| formula | method | shortest distance across [Å] | interface dipole [eV] |
|---|---|---|---|
| RuO2(110) [P42/mnm]/Na2PtO2(010) [Immm] junction | r2SCAN+rVV10 | 2.20 | 1.72 |